Calculated properties

C9H16CuN2O7 (P-1)
functional: r²SCAN+rVV10
m(Cu): 0.67 Bohr magnetons

Ta2Cu3Ge (P63/mmc)
functional: r2SCAN
minimum Cu–Cu interatomic distance: 2.38 angstrom
d_NN(Cu–Ge): 2.46 angstrom
d_NN(Ta–Cu): 2.83 angstrom

Ag3Zn (Pmmn)
functional: r2SCAN
average QTAIM charge of Ag: -0.11 e
average QTAIM charge of Zn: 0.33 e

Na2CaCuF6 (P21/c)
functional: r²SCAN+U
m(Cu): 0.82 Bohr magnetons

ordered Hf0.5Ti0.5O2 (P2/c)
functional: r2SCAN
electron effective mass at 34° from the a axis: 1.9 mₑ
electron mass 34° off the ab-plane normal: 4.1 mₑ
electron m* (∥ b): 6.0 mₑ

V5Fe6Sn (Immm), 119Sn Mössbauer spectroscopy
functional: r2SCAN
tin isomer shift referenced to SnO2 or CaSnO3: 1.27 mm/s
quadrupole splitting ΔE_Q of Sn: 0.19 mm/s
Sn-site V_zz: -2.27 ×10²¹ V/m²
Sn quadrupolar asymmetry parameter η_Q: 0.00

Tb12Os5C15 (P-62m)
functional: r2SCAN
elastic stiffness constant C11: 248 GPa
elastic stiffness constant C12: 98.0 GPa
elastic stiffness constant C13: 44.0 GPa
elastic stiffness constant C33: 268 GPa
elastic stiffness constant C44: 46.0 GPa

Hf2AuGa2 (P4/mbm)
functional: r2SCAN
V/N: 17.9 A^3/atom